According to DFT (r2SCAN), a Ga atom (bonded to 5 O; 3.57 Å from the defect) at interstitial H (charge -1; as H on metal; nearest metals Ga at 1.6 Å, Ga at 2.0 Å, Ga at 3.1 Å, Ga at 3.6 Å and Ga at 3.6 Å) in amorphous Ga2O3 (remark: such values missed their lab check; a learned potential made the glass; usually not the lowest form at this charge) has a C_Q(⁷¹Ga) of 9.2 MHz and a quadrupole asymmetry parameter η of 0.45. At the r²SCAN on HSE06 geometries level, Ga(Si)–As(Si) in low quartz (silica) (charge -1, spin 1/2, about C1 symmetry, nucleus: O with 1 Si at 1.62 Å and 1 As at 1.75 Å, 1.75 Å from the atom with the most spin) (remark: this charge is never the stable one; in a test radical the isotropic part was over 25% off the all-electron value) shows a ¹⁷O isotropic hyperfine coupling constant of -41.8 MHz and a ¹⁷O anisotropic HFCC A_aniso (A∥ = A_iso + 2A_aniso) of -7.12 MHz.